DFT results

DFT-r2SCAN predicts that Ba2AgCd4Al3 (space group P-4m2) (on the lattice of Ba2AgIn4Al3) has a calculated bandgap of 0.00 eV. DFT-r2SCAN predicts that Sn4S3Te (space group Amm2, no. 38) (+0.8% biaxial strain in the (100) plane) has a cell length a of 4.139 angstrom, a b of 12.07 angstrom, a c-axis length of 8.819 angstrom, a mass density of 5.267 g/cc, an average nearest-neighbor distance ⟨d_NN⟩ of 2.793 angstrom and a minimum distance from S to its nearest neighbors of 2.717 angstrom. DFT-r2SCAN predicts that HgMg4Se2Te3 (space group R3m, no. 160) (+0.8% uniaxial strain along [11-20]) has an electron band mass of 0.15 m0. DFT-PBEsol predicts that GdMnRuPb2 (space group I-4m2, no. 119) has a ΔE_f of 0.12 eV atom⁻¹. r2SCAN+D3(BJ) gives TaTe2 (tantalum(IV) telluride) (space group R-3m, no. 166) a N(E) within ~0.2 eV of E_F of 0.587 states/eV per atom, an isotropic shear modulus μ (Hill approximation) of 23.97 GPa, a Hill-averaged Young's modulus of 58.51 GPa, a c11 of 106.3 GPa, a c12 of 20.29 GPa and a c13 of 12.52 GPa. DFT-HSE06 predicts that W2Mn3Au (space group P6_3/mmc, no. 194) (remark: doubtful) has an atomic volume of 15.5 Å³/atom. DFT-HSE06 gives a two-dimensional (2D) nanosheet of ScSb3Se4Te2 (+2% uniaxial strain in its plane, at right angles to a shortest lattice vector) a calculated smallest direct gap of 1.689 eV. SevenNet-0 (machine-learned potential) predicts that BaRhF6 (barium hexafluoridorhodate(IV)) (space group R-3m, no. 166) has an atomic volume of 15.2 Å³/atom. PBEsol+DMFT gives Co2PtNi (space group P4/mmm, no. 123) (-1.6% biaxial strain in the (001) plane) a largest long-lived d-shell local moment in the paramagnetic state of 1.160 μ_B, a maximum instantaneous local moment of a d shell of 1.734 μ_B and a mass enhancement factor of 2.826. DFT-PBEsol predicts that Ca2Sn (space group Pnma) (remark: doubtful: it relaxed to a cell whose proportions differ from the given one's by over 8%) has a ΔE_f of -0.69 eV atom⁻¹. DFT-r2SCAN gives Ni3In (space group Pm-3m, no. 221) (+1.8% shear strain between [110] and [001]) an average nearest-neighbor distance ⟨d_NN⟩ of 2.599 angstrom, a minimum distance from Ni to its nearest neighbors of 2.599 angstrom and a longest Ni bond length in the first coordination shell of 2.632 angstrom. DFT-r2SCAN gives Cr5Re2 (space group I4/mmm, no. 139) a N(E) within ~0.2 eV of E_F of 0.868 states/eV per atom. r2SCAN+rVV10 gives YNiZn4 (space group F-43m, no. 216) a N(E) within ~0.2 eV of E_F of 0.629 states/eV per atom. DFT-r2SCAN gives Sr4Sb2S (space group I4/mmm, no. 139) an atomic volume of 36.9 Å³/atom. PBEsol+D3 gives C20H10N2 (space group P-1, no. 2) (at 3 GPa) a calculated bandgap of 0.47 eV. DFT-HSE06 gives InZrN2 (space group Fd-3m, no. 227) a calculated bandgap of 0.00 eV. DFT-PBEsol predicts that FeNi2Ga (space group P4/mmm, no. 123) has an atomic volume of 11.3 Å³/atom. MGGAC gives Y2Co5P2 (space group P4/mmm, no. 123) (-1.5% biaxial strain in the (001) plane) a net spin moment of 0.12 μ_B/atom. MS-PBEl predicts that TaNb3Mo3Al (space group R3, no. 146) (remark: doubtful: it includes the strain energy of another functional's geometry) has a ΔE_f of -0.12 eV atom⁻¹. TM gives Sc3Ru2Ga (space group P4/mmm) (+1% biaxial strain in the (001) plane) a N(E) within ~0.2 eV of E_F of 0.502 states/eV per atom, an E_strain of 2.326 meV/atom and a mean biaxial stress (tension positive) of 2.174 GPa. MACE-MPA-0 (machine-learned potential) gives RuAlO4 (space group P2_1/c, no. 14) a lowest q = 0 optical phonon frequency ν_opt (minus sign if imaginary) of 134.1 cm^-1. DFT-PBEsol gives Co4Pt5Ni (space group P4/mmm) (at 1.5 GPa) a reflectance (589 nm) of 70.88 %, a refractive index at a wavelength of 589 nm of 2.760, a k at 589 nm of 4.876, a refractive index at a wavelength of 193 nm of 1.280 and a k at 193 nm of 1.576. r2SCAN+D4 predicts that C2F3N (space group Cmc2_1, no. 36) (at 3 GPa) (remark: doubtful) has a directionally averaged hole effective mass (harmonic mean) of 8.858 m0. DFT-PBEsol gives Zn2AlBiO6 (space group R3, no. 146) (remark: doubtful) a calculated bandgap of 0.58 eV. LDA (VWN) predicts that Pt2FeNi2Si2 (space group C2/m, no. 12) (spins parallel) has a net spin moment of 0.26 μ_B/atom. SevenNet-l3i5 (machine-learned potential) gives ScIr2Co (space group P4/mmm, no. 123) a c44 of 112.5 GPa, a ν_VRH of 0.351, a longitudinal acoustic velocity (polycrystalline average) of 4.730 km/s, a polycrystalline transverse sound velocity of 2.266 km/s and a θ_D from elastic constants of 309.1 K. DFT-HSE06 gives BaSr2MgAs2O (space group I4mm, no. 107) (on the lattice of BaSr2MgSb2O) (remark: doubtful) a directionally averaged hole effective mass (harmonic mean) of 0.447 m0. MGGAC gives SeS (selenium monosulfide) (space group P1, no. 1) (at 6 GPa) (remark: doubtful) a directionally averaged hole effective mass (harmonic mean) of 0.346 m0. DFT-r2SCAN predicts that CuAl2S3I (space group Cm, no. 8) (+1.5% uniaxial strain along [100]) has an atomic volume of 22.6 Å³/atom. DFT-r2SCAN gives HfSiGe2 (space group Amm2, no. 38) an atomic volume of 21.8 Å³/atom. OFR2 predicts that WMo5N3 (space group P3m1, no. 156) (+3% biaxial strain in the (0001) plane, other dimensions held) has a calculated bandgap of 0.00 eV. DFT-PBEsol predicts that Nb2VN3 (space group R32) (+2.4% uniaxial strain along [1-100]) has a N(E) within ~0.2 eV of E_F of 0.141 states/eV per atom, an E_strain of 8.155 meV/atom and a uniaxial normal stress (compression negative) of 11.13 GPa.